Calculated properties

According to r2SCAN, FeCo2Rh9 [P-3m1, No. 164] has a magnetic moment of 1.00 μB/atom.
According to r2SCAN, Sr4Ti3GeO12 [Im-3m, No. 229] has a theoretical density of 5.39 g/cm^3, a decomposition energy ΔEd (compound minus competing phases) of 6 meV/atom and an E_coh of 6.17 eV per atom.
At the r²SCAN+rVV10 level, AgTeS [P213, No. 198] shows a shear modulus μ of 17 GPa and a Young's modulus of 48 GPa.
At the r2SCAN level, NiBeP [F-43m, No. 216] shows a theoretical density of 4.77 g/cm^3, an E_coh of 4.28 eV per atom and a N(EF) of 0.428 per eV per atom.
According to RPBE, Ba2Pd3Ag8Cd6(10-11) [R-3m, No. 166] (remark: relaxed again to a volume 8% larger than its try's) has a DFT-RPBE adsorption energy E_ads of O of 0.26 eV, an adsorption energy of CO calculated with the RPBE functional of -1.14 eV and a DFT-RPBE adsorption energy of atomic oxygen minus that of CO of 1.41 eV.
At the r2SCAN level, Li3Sc5Co4 [P4/mmm, No. 123] shows a site magnetic moment (max.) of 1.23 μ_B, a μ0M of 0.07 T, a modulus of the electron spin polarization P(EF) of 23 % and an energy by which FM order is favored over the best competing order of 4 meV per magnetic atom.
At the the study of a defect (r²SCAN, against HSE06's band edges, with one trapped carrier's self-interaction removed) level, the point defect Pb_Bi in Bi2MgS4 [Fd-3m, No. 227] shows a defect formation energy E_f (EF at midgap, most favorable chemical potentials) of 0.25 eV and an acceptor-related emission peak energy of 1.26 eV.
At the r2SCAN level, Y6N7 [P4/mmm, No. 123] shows a formation energy from the elements of -1.67 eV per atom.
According to r²SCAN+rVV10, Na3InGa2O6(10-1) [C2/m, No. 12] has a surface formation energy of 0.89 J/m2.
At the r2SCAN level, L12 TiIr3 shows an average vacancy-set energy of 3.07 eV.
At the r²SCAN+rVV10 level, PbSnGe2Te4 [R3m, No. 160] shows a theoretical density of 6.77 g/cm^3 and an E_coh of 3.26 eV per atom.
According to r²SCAN+D4, PtTe4 [P4/nbm, No. 125] has a magnetic moment of 0.00 μB/atom.
At the HSE06 level, Na18PtV5Cl36 [P-1, No. 2] (remark: the magnetic order is undecided) shows a site magnetic moment (max.) of 1.75 μ_B and a μ0M of 0.08 T.
At the r²SCAN+rVV10 level, FeNiGa6 [Pmn21, No. 31] shows a shear modulus μ of 63 GPa and a Young's modulus of 157 GPa.
At the HSE06 level, ZnSiN2 [Pmc21, No. 26] shows a formation energy from the elements of -0.80 eV per atom.
At the r2SCAN level, Ca2CuNbO6 [P21/c] shows a site magnetic moment (max.) of 1.01 μ_B, a μ0M of 0.00 T and an energy by which FM order is favored over the best competing order of -55.5 meV per magnetic atom.
According to r2SCAN, Ni12Si3As [Im-3m, No. 229] has an atomic volume of 10.6 Å^3/atom.
According to r2SCAN, CaNi5 [P6/mmm, No. 191] has a formation energy from the elements of -0.08 eV per atom.
At the r²SCAN+U level, RaCuO2 [P4/mmm, No. 123] shows a magnetic moment of 0.00 μB/atom.
According to r2SCAN, KBiO3(0001) [P6322, No. 182] has an E_vac − E_VBM of 4.68 eV.
According to r2SCAN, NbPd17Au7Zn11Al12 [P3m1, No. 156] has a site magnetic moment (max.) of 0.71 μ_B, a μ0M of 0.00 T, a modulus of the electron spin polarization P(EF) of 0.00 % and an energy by which FM order is favored over the best competing order of -11 meV per magnetic atom.
At the r2SCAN level, MgHfZr4N6(20-1) [C2/m, No. 12] shows a surface formation energy of 1.54 J/m2.
At the the study of doping limits (r²SCAN+rVV10, against HSE06's band edges) level, InI [Cmcm, No. 63] shows a VBM-referenced Fermi energy at the hole-doping limit of 0.08 eV and an n-type Fermi-level pinning position below the conduction band edge of 0.57 eV.
According to r2SCAN, CaHgMo2O8 [I-4, No. 82] has a shear modulus μ of 26 GPa and a Young's modulus of 72 GPa.